glassy Ge16Sb34S50 / r2SCAN+rVV10 (remark: a learned potential made the glass) / volumetric mass density: 4.121 g/cm3 / Young's modulus: 24.3 GPa / average CN: 2.70 / average bond distance: 2.483 angstrom / formation energy E_f: -0.162 eV per atom
amorphous Si86Al14 oxide / r2SCAN+rVV10 (remark: a learned potential made the glass) / volumetric mass density: 2.329 g/cm3 / Young's modulus: 74.4 GPa / average cation coordination number: 4.01 / average bond distance: 1.635 angstrom / formation energy E_f: -2.98 eV per atom
glassy Ga12Sb7Te81 / r2SCAN+rVV10 (remark: a learned potential made the glass) / volumetric mass density: 5.650 g/cm3 / Young's modulus: 21.7 GPa / average CN: 2.62 / average bond distance: 2.787 angstrom / formation energy E_f: -0.0281 eV per atom
glassy (Ta2O5)0.68(La2O3)0.32 / r2SCAN+rVV10 (remark: a learned potential made the glass) / volumetric mass density: 7.374 g/cm3 / Young's modulus: 84.1 GPa / average cation coordination number: 6.27 / average bond distance: 2.173 angstrom / formation energy E_f: -3.29 eV per atom
glassy (Al2O3)0.429(SiO2)0.571 / r2SCAN+rVV10 (remark: a learned potential made the glass) / volumetric mass density: 2.761 g/cm3 / Young's modulus: 109 GPa / average cation coordination number: 4.30 / average bond distance: 1.737 angstrom / formation energy E_f: -3.07 eV per atom
glassy (SiO2)0.844(La2O3)0.116(Ta2O5)0.04 / a learned potential / volumetric mass density: 3.409 g/cm3 / number density n: 65.61 atoms/nm³ / average cation coordination number: 4.625
amorphous Al40Si40Y20 oxynitride with 30% N / r2SCAN+rVV10 (remark: a learned potential made the glass) / volumetric mass density: 3.461 g/cm3 / Young's modulus: 134 GPa / average cation coordination number: 4.63 / average bond distance: 1.925 angstrom / formation energy E_f: -2.63 eV per atom
melt-quenched amorphous Fe64Mo13B23 / DFT-r2SCAN (remark: a learned potential made the glass) / volumetric mass density: 7.719 g/cm3 / average CN: 12.2 / average bond distance: 2.503 angstrom / formation energy E_f: 0.0594 eV per atom
amorphous Si95Al5 oxynitride with 33% N / r2SCAN+rVV10 (remark: a learned potential made the glass) / volumetric mass density: 2.557 g/cm3 / Young's modulus: 122 GPa / average cation coordination number: 3.99 / average bond distance: 1.677 angstrom / formation energy E_f: -2.23 eV per atom
glassy Si0.63Ca0.37O1.048N0.388 / r2SCAN+rVV10 (remark: a learned potential made the glass) / volumetric mass density: 2.859 g/cm3 / Young's modulus: 101 GPa / average cation coordination number: 4.87 / average bond distance: 2.041 angstrom / formation energy E_f: -2.61 eV per atom
glassy (La2O3)0.413(Al2O3)0.24(SiO2)0.347 / a learned potential / volumetric mass density: 4.730 g/cm3 / number density n: 68.16 atoms/nm³ / average cation coordination number: 5.624
glassy Zr50W10N40 (at.%) / DFT-r2SCAN (remark: a learned potential made the glass) / volumetric mass density: 7.653 g/cm3 / formation energy E_f: -1.14 eV per atom
glassy (La2O3)0.835(ZrO2)0.165 / r2SCAN+rVV10 (remark: a learned potential made the glass) / volumetric mass density: 6.139 g/cm3 / Young's modulus: 80.2 GPa / average cation coordination number: 6.30 / average bond distance: 2.423 angstrom / formation energy E_f: -3.66 eV per atom
glassy (Ta2O5)0.45(Bi2O3)0.252(La2O3)0.099(TiO2)0.198 / r2SCAN+rVV10 (remark: a learned potential made the glass) / volumetric mass density: 7.551 g/cm3 / Young's modulus: 76.2 GPa / average cation coordination number: 5.81 / average bond distance: 2.132 angstrom / formation energy E_f: -2.78 eV per atom
melt-quenched amorphous Co40Fe40Hf20 (at.%) / DFT-r2SCAN (remark: a learned potential made the glass) / volumetric mass density: 10.19 g/cm3 / average CN: 12.6 / average bond distance: 2.666 angstrom / formation energy E_f: -0.0402 eV per atom
glassy Ge28Te72 / r2SCAN+rVV10 (remark: a learned potential made the glass) / volumetric mass density: 5.438 g/cm3 / Young's modulus: 20.8 GPa / average CN: 2.65 / formation energy E_f: 0.0659 eV per atom
melt-quenched amorphous Co73Ni11P16 / DFT-r2SCAN (remark: a learned potential made the glass) / volumetric mass density: 8.294 g/cm3 / average CN: 12.1 / average bond distance: 2.481 angstrom / formation energy E_f: -0.0636 eV per atom
melt-quenched amorphous Co71B29 / DFT-r2SCAN (remark: a learned potential made the glass) / volumetric mass density: 8.129 g/cm3 / average CN: 11.9 / average bond distance: 2.353 angstrom / formation energy E_f: -0.00385 eV per atom
glassy Ag15Si27S58 / r2SCAN+rVV10 (remark: a learned potential made the glass) / volumetric mass density: 3.136 g/cm3 / Young's modulus: 33.0 GPa / average CN: 3.22 / average bond distance: 2.314 angstrom / formation energy E_f: -0.485 eV per atom
melt-quenched amorphous W69Si9B22 / DFT-r2SCAN (remark: a learned potential made the glass) / volumetric mass density: 15.99 g/cm3 / average CN: 11.9 / average bond distance: 2.697 angstrom / formation energy E_f: 0.108 eV per atom
glassy As40Te50Se10 (at.%) / r2SCAN+rVV10 (remark: a learned potential made the glass) / volumetric mass density: 5.255 g/cm3 / Young's modulus: 19.9 GPa / average CN: 2.48 / average bond distance: 2.625 angstrom / formation energy E_f: 0.0931 eV per atom
glassy (TiO2)0.88(ZrO2)0.12 / r2SCAN+rVV10 (remark: a learned potential made the glass) / volumetric mass density: 4.102 g/cm3 / Young's modulus: 133 GPa / average cation coordination number: 5.77 / average bond distance: 1.972 angstrom / formation energy E_f: -3.34 eV per atom
amorphous Zn66In20Ga14 oxide / r2SCAN+rVV10 (remark: a learned potential made the glass) / volumetric mass density: 5.797 g/cm3 / Young's modulus: 97.8 GPa / average cation coordination number: 4.41 / average bond distance: 2.010 angstrom / formation energy E_f: -1.66 eV per atom
glassy (MgO)0.61(SiO2)0.39 / a learned potential / volumetric mass density: 2.744 g/cm3 / number density n: 82.26 atoms/nm³ / average cation coordination number: 4.519
glassy (In2O3)0.538(ZnO)0.246(SiO2)0.215 / r2SCAN+rVV10 (remark: a learned potential made the glass) / volumetric mass density: 6.106 g/cm3 / Young's modulus: 102 GPa / average cation coordination number: 5.22 / average bond distance: 2.079 angstrom / formation energy E_f: -1.95 eV per atom
amorphous Fe66Co24B10 / DFT-r2SCAN (remark: a learned potential made the glass) / volumetric mass density: 7.753 g/cm3 / average CN: 12.5 / average bond distance: 2.511 angstrom / formation energy E_f: 0.0669 eV per atom
glassy Ge11.5Si13As24Se51.5 / a learned potential / volumetric mass density: 3.853 g/cm3 / number density n: 32.84 atoms/nm³ / mean coordination number (MCN): 2.736
melt-quenched amorphous Fe39Co30W14B17 / DFT-r2SCAN (remark: a learned potential made the glass) / volumetric mass density: 10.08 g/cm3 / average CN: 12.3 / average bond distance: 2.508 angstrom / formation energy E_f: 0.105 eV per atom
glassy (HfO2)0.61(SiO2)0.39 / r2SCAN+rVV10 (remark: a learned potential made the glass) / volumetric mass density: 6.662 g/cm3 / Young's modulus: 116 GPa / average cation coordination number: 5.38 / average bond distance: 1.963 angstrom / formation energy E_f: -3.40 eV per atom
amorphous Ge20P10Se70 / r2SCAN+rVV10 (remark: a learned potential made the glass) / volumetric mass density: 4.010 g/cm3 / Young's modulus: 14.8 GPa / average CN: 2.51 / average bond distance: 2.358 angstrom / formation energy E_f: -0.112 eV per atom
amorphous Ge10Se50S40 / r2SCAN+rVV10 (remark: a learned potential made the glass) / volumetric mass density: 3.349 g/cm3 / Young's modulus: 11.0 GPa / average CN: 2.20 / average bond distance: 2.263 angstrom / formation energy E_f: -0.000847 eV per atom
glassy Ge20As5Te30Se45 / r2SCAN+rVV10 (remark: a learned potential made the glass) / volumetric mass density: 4.708 g/cm3 / Young's modulus: 15.9 GPa / average CN: 2.50 / average bond distance: 2.502 angstrom / formation energy E_f: -0.0678 eV per atom